Within rev-vdW-DF2, the splitting of surface-bound Si2H6 into 2 surface-bound SiH3 fragments on ruthenium(0001) with a pre-existing oxygen coverage of 5.9 atoms per nm² (cell cross-section 1.02 nm^2) (remark: not checked against measurements; an adsorbate has partly split; it may split as it lands) is found to have a ΔE_rxn (species adsorbed separately) of -0.16 eV. The etch step (*Si)2SiF2 + F(g) → (*Si)SiF3 + *Si• (F• breaking the Si-Si back bond; once the site has reacted with 1 HF) on mono-H-terminated Si(100)-(2×1) (one H bonded to each dimer atom) (1.18 nm^2 surface supercell) was studied in HSE06-D3(BJ)//r2SCAN+rVV10 with a ωB97M-V cluster correction (remark: not checked against measurements; the path was followed in a higher electronic state), where its ΔE_rxn (separated reactants → product) equals -3.93 eV. The reaction CF3C2H4SH → C3H4F3S* + H* (by S-H scission) on bare molybdenum(110) (simulation cell cross-section 1.12 nm²) was studied in rev-vdW-DF2//r2SCAN+rVV10 (remark: not checked against measurements), where its E(adsorbed products) − E(separated reactants) equals -3.26 eV. The reaction O-H* + RuO4 → O-RuO3(OH)* on methylated amorphous SiO2 with 2.8 Si-CH3/nm² and 1.4 OH/nm² (model of SiOCH) (simulation cell cross-section 1.45 nm²) was studied in r2SCAN+rVV10 (remark: not checked against measurements; one patch of a glass that a learned potential made; the slab may have a lower form), where its E(adsorbed products) − E(separated reactants) equals 0.54 eV. CHCC* → CH* + C2* on Si-terminated tetragonal MoSi2(112) was studied in optB88-vdW//rev-vdW-DF2 (remark: not checked against measurements; the surface itself rearranges), where its ΔE_rxn (species adsorbed separately) equals 0.80 eV. The reaction thiophene → C4H3S* + H* (by C-H scission, with the H going to the surface's N) on pristine TiN(100) (simulation cell cross-section 1.16 nm²) was studied in optB88-vdW//r2SCAN+rVV10 (remark: not checked against measurements; its electronic state is in doubt), where its E(adsorbed products) − E(separated reactants) equals 0.20 eV. decomposition of adsorbed CH3C(N)NC(CH2)CH2 to adsorbed CH2C(CH2)N and adsorbed CH3CN on the Cu(111) surface was studied in RPBE//rev-vdW-DF2 (remark: not checked against measurements), where its ΔE_rxn (species adsorbed separately) equals 0.88 eV. Within RPBE//rev-vdW-DF2, decomposition of adsorbed Rh(C2H4)(PF3)2 to adsorbed Rh(PF3)2 and adsorbed C2H4 on the Rh(111) surface (remark: this method puts whole depositions too far uphill) is found to have a ΔE_rxn (species adsorbed separately) of -0.38 eV. the conversion of surface-bound WBr5 and Si(CH3)3 into surface-bound WBr4 and SiBr(CH3)3 on W(110) was studied in optB88-vdW//rev-vdW-DF2 (remark: this method puts whole depositions too far uphill), where its ΔE_rxn (species adsorbed separately) equals 0.34 eV. The reaction SiHMe3 → SiMe3* + H* (dissociative adsorption) on adsorbate-free Ir(111) (periodic surface cell, 1.02 nm²) was studied in r2SCAN+rVV10 (remark: not checked against measurements), where its reaction energy ΔE, separated reactants → product equals -1.92 eV and its energy change from the separated reactants to the product, at the best site located equals -2.02 eV. Within HSE06-D3(BJ)//r2SCAN+rVV10, the reaction PCl3 → PCl2* + Cl* on bare Si0.5Ge0.5(100) slab whose surface dimers are buckled with p(2×2) periodicity (simulation cell cross-section 1.22 nm²) (remark: not checked against measurements; one random arrangement of the alloy) is found to have an E(adsorbed products) − E(separated reactants) of -3.05 eV. the step in which surface-bound Al(CH3CH(CH2)CH3)3 and NiCl2 react to leave Al(CH3CH(CH2)CH3)3Cl and NiCl bound to the (110) face of NiAl terminated by aluminum and nickel was studied in optB88-vdW//rev-vdW-DF2 (remark: this method puts whole depositions too far uphill), where its ΔE_rxn (species adsorbed separately) equals 0.05 eV.